First-principles data

## 4H-carborundum, manganese at the silicon position, 4H polytype, charge +1, spin 1, on the hexagonal site of Si, about C3v symmetry, nucleus: Mn with 4 C at 1.91 to 1.92 Å, part of the defect and with the most spin
r2SCAN on HSE06 geometries results
remark: not checked against measurements; may be spin-contaminated
manganese-55 quadrupolar coupling constant: 2.06 MHz

## diamond cubic elemental silicon, manganese-boron pair (Mn_i–B_Si), charge 0, spin 2, about Cs symmetry, nucleus: Mn with 1 B at 2.25 Å and 9 Si at 2.41 to 2.81 Å, part of the defect and with the most spin
PBEsol on HSE06 geometries results
remark: not checked against measurements
manganese-55 quadrupolar coupling constant: -22.7 MHz